Calculated properties

According to PBEsol ΔSCF on r2SCAN+rVV10 geometries, a surface Mg atom (bonded to 5 O, and to O of the adsorbate; 0.1 Å above the adsorbate-free surface's top heavy atom; one of 4 alike) beside intact adsorbed Ti(OiPr)4 on bare MgO (100) substrate (coverage 0.57 per nm²) (remark: its lab check passed, but had no case like this) has a Mg 2p3/2 relative binding energy (substrate line set to zero) of 0.59 eV.